DFT results

Within DFT (r2SCAN), orthorhombic Ni4PtGa3 (Pmma, no. 51) is found to have an unscreened Drude plasma frequency ħω_p of 4.14 eV, a smallest eigenvalue of the unscreened plasma frequency tensor of 3.74 eV, a position of the lowest plasmon resonance of 15.74 eV, a −ε′/ε″ (633 nm) of 0.41, a solar absorptance α_s (opaque) of 38 % and a luminous transmittance of a 10 nm thick film of 29 %.
Within DFT (r2SCAN), cubic ErPdCu4 (F-43m, no. 216) is found to have a reflectivity for light of wavelength 450 nm of 57 %, a reflectivity for light of wavelength 550 nm of 48 %, a reflectivity for light of wavelength 633 nm of 52 % and a reflectivity for light of wavelength 650 nm of 51 %.
rhombohedral Zr6AlO (R-3, no. 148) was studied in DFT (r2SCAN), where its shear modulus equals 43.6 GPa, its Young's modulus equals 116 GPa, its lateral contraction ratio ν equals 0.33, its density ρ equals 6.18 g cm⁻³, its bulk modulus equals 113 GPa and its universal anisotropic index equals 0.97.
Within DFT (r2SCAN), orthorhombic ZnScRhO4 (Imma, no. 74) is found to have an effective hole mass parallel to a of 1.6 m0, a hole effective mass along [001] of 1.8 m0 and a b-axis hole effective mass of 3.8 m0.